DFT results

Within r²SCAN, monoclinic V8C3N2 [C2/m] is found to have a volume of 10.2 A^3/atom.
Within r²SCAN, orthorhombic Mg4TiAu5 [Pmmm] is found to have a volume of 17.4 A^3/atom.